First-principles data

* cubic PdAl2 [Fm-3m], +2.4% equibiaxial strain in (001): GGA-PBEsol density of states N(E) averaged over approximately E_F ± 0.2 eV 0.389 states/eV per atom, average band velocity magnitude at E_F 10.39 10⁵ m/s, strain energy per atom 8.924 meV atom⁻¹, average in-plane stress (tensile positive) 3.390 GPa
* tetragonal Ca2AgZn [P4/mmm]: HSEsol density of states N(E) averaged over approximately E_F ± 0.2 eV 0.609 states/eV per atom
* TiNb2Mo3 [Cmmm]: r²SCAN density of states N(E) averaged over approximately E_F ± 0.2 eV 0.872 states/eV per atom, direction-averaged Drude plasma frequency 6.702 eV, ρ_0λ averaged over transport directions 7.214 10⁻¹⁶ Ω m²
* tetragonal Mg5PdAl [P4/mmm], same cell size and shape as Mg5PdIn: PBEsol+SOC density of states N(E) averaged over approximately E_F ± 0.2 eV 0.345 states/eV per atom